Compound & Case & Method & Remark & E$_{a}$ (relative to the adsorbed state) [eV] & Transition-state energy relative to the separated reactants [eV] & Reverse barrier from the adsorbed products [eV] & Maximum uphill energy along the full pathway through desorption, from any state to any later one [eV] \\
\hline
α-cristobalite SiO$_{2}$(101) with 4.9 Q3 silanols (single Si-OH) per nm² & reaction O-VCl3* + H2O → O-VCl2(OH)* + HCl (co-reactant's ligand exchange; following O-H* + VCl4 → O-VCl3* + HCl; the grafted V is bonded to one O and one OH of the surface), 1.63 nm² slab cell & HSE06-D3(BJ)//r²SCAN+rVV10 with a ωB97M-V cluster correction & r2SCAN+rVV10 missed its lab check on barriers & 0.88 & -0.15 & 0.17 & 1.14 \\